Calculated properties

polar o-ZrO$_2$ with 6.25% of the cations replaced by Sc and 1.56% of the O sites left vacant as compensation, (001) film, equibiaxial strain -3%, one SQS realization, cell contents Zr$_{30}$Sc$_2$O$_{63}$ / r2SCAN+rVV10 / mean Born effective charge of Sc: 3.96 e / mean Born effective charge of Zr: 5.36 e / mean Born effective charge of O: -2.68 e
freestanding ZrO$_2$ membrane with (011) faces and 8 cation layers, derived from the polar oIII polymorph (Pca2_1), clean slab at +1.5% equibiaxial strain, polar axis along [001], surfaces named for the initial (as-cut) polarization direction / LDA on r2SCAN+rVV10 geometries (remark: not checked against measurements) / energy of the equally strained crystal that it was cut from relative to the bulk monoclinic (P21/c) phase without strain: 78.7 meV per cation
the gas-phase reaction Hf(NMe2)3(OtBu) → Hf(NMe2)3 + OtBu / a collision-limit estimate on ωB97M-V//PBE0-D3(BJ) (remark: not checked against measurements) / log10 of an upper bound on the high-pressure rate constant in s⁻¹ (200 °C): -38.4 / log10 of an upper bound on the high-pressure rate constant in s⁻¹ (300 °C): -28.3 / log10 of an upper bound on the high-pressure rate constant in s⁻¹ (400 °C): -21.2
a (111) superlattice of perovskite SrTiO3 and CaHfO3, 2 and 2 cation planes in turn, stress-free, space group R3, pseudocubic axes a ≤ b ≤ c / PBEsol on r2SCAN+rVV10 geometries (remark: not checked against measurements) / mean Born effective charge of Sr along a: 2.49 e / mean Born effective charge of Sr along b: 2.49 e / mean Born effective charge of Sr along c: 2.49 e / mean Born effective charge of Ca along a: 2.46 e / mean Born effective charge of Ca along b: 2.46 e / mean Born effective charge of Ca along c: 2.46 e
Cu(110) surface carrying 1.4 adsorbed fluorine atoms per nm², with no termination before adsorption, removal of one surface atom as Cu(g), surface unit cell of 0.72 nm² / r2SCAN+rVV10 (remark: not checked against measurements; an upper bound) / removal energy (at the easiest site found, with any ligands taken from the surface): 4.64 eV
monoclinic hafnium dioxide (P2$_1$/c), As replacing O (As$_\text{O}$), minimum-energy configuration at every charge state / HSE06 (remark: not checked against measurements) / change in formation energy at a hydrostatic volume change of -1.5% (charge +1, Fermi level at the valence band top): 170 meV / change in formation energy at a hydrostatic volume change of +1.5% (charge +1, Fermi level at the valence band top): -184 meV / change in formation energy at -2% biaxial strain in the (001) plane (charge +1, Fermi level at the valence band top): 598 meV / change in formation energy at +2% biaxial strain in the (001) plane (charge +1, Fermi level at the valence band top): -614 meV / change in formation energy at -1% strain under uniaxial stress along [100] (charge +1, Fermi level at the valence band top): 57 meV / change in formation energy at +1% strain under uniaxial stress along [100] (charge +1, Fermi level at the valence band top): -65 meV
parallel bilayer InSe with AbbA BccB stacking, out-of-plane pressure of 8 GPa, stacking labeled bottom to top, anions in uppercase / rev-vdW-DF2 (remark: not checked against measurements) / electrostatic potential step (vacuum above minus below): -5.7 mV / interlayer shear mode of rigid layers: 31.2 cm-1 / interlayer breathing mode of rigid layers: 52.3 cm-1 / mean electrostatic potential at the upper layer's atoms minus the lower's: -0.6 mV
Si (001) (2×1 phase, H-capped elsewhere), band of the bend of H bonded to two Si (mixed with the bend of SiH bonded to two Si; the higher in wavenumber of 2 such; one mode per cell) at the reacting site after the step Cl* + H* → HCl(g) (with both atoms from the first of two neighbouring top atoms that aren't dimerised (SiH-Cl and SiH-H); each site atom also has an outer H), 2.4 nm² supercell / rev-vdW-DF2 (remark: not checked against measurements; the product may have lower forms) / infrared intensity (per cell, field normal to the surface): 0.8 km/mol
Si-terminated IrSi(011) slab (axes b < a < c) carrying adsorbed Ir(PF$_3$)$_4$ / RPBE//rev-vdW-DF2 (remark: the same calculation in rev-vdW-DF2 missed its lab check; some starts fell apart, so it may be short-lived) / formation energy (against Ir(s), HF(g), PH3(g) and H2(g)): -4.66 eV
aqueous [YF2(H2O)6]⁺, dodecahedral, singlet / B3LYP-D4/C-PCM with no outer waters / O-H bond length of the most positive H: 0.970 Å / zero-point energy: 383.4 kJ/mol / coordination number of Y: 8
gas-phase reaction PH2Br → PH + HBr / ωB97M(2)//PBE0-D3(BJ) (remark: not checked against measurements) / reaction enthalpy at 298 K: 230.0 kJ/mol
reaction Al(CH3CH(CH2)CH3)2(hfac)* → Al(CH3CH(CH2)CH3)(hfac)* + CH3CH(CH2)CH3* on Al-terminated θ-CuAl2(001), hfac: hexafluoroacetylacetonate / optB88-vdW//rev-vdW-DF2 (remark: this method puts whole depositions too far uphill) / reaction energy (each species adsorbed separately): -0.35 eV